With r2SCAN, we obtain for Si₂O(BO₃)₂ (No. 148) a mass density of 2.17 g/cm³, a formation energy ΔEcp relative to the most competing phases of 41 meV/atom and a cohesion energy of 6.55 eV atom⁻¹.
With r2SCAN, we obtain for Mg₂Cu₃Ge (No. 213) a mass density of 5.93 g/cm³, a formation energy ΔEcp relative to the most competing phases of 17 meV/atom, a cohesion energy of 3.36 eV atom⁻¹ and a N(EF) of 0.22 per eV per atom.
Calculations on Nb3Rh4Sb4 (P-43m) with r2SCAN yield a mass density of 8.39 g/cm³, a formation energy ΔEcp relative to the most competing phases of 105 meV/atom, a cohesion energy of 5.18 eV atom⁻¹ and a N(EF) of 0.87 per eV per atom.
With r2SCAN, we obtain for TiSeS (No. 74) a mass density of 4.16 g/cm³, a formation energy ΔEcp relative to the most competing phases of 25 meV/atom, a cohesion energy of 4.77 eV atom⁻¹ and a N(EF) of 0.04 per eV per atom.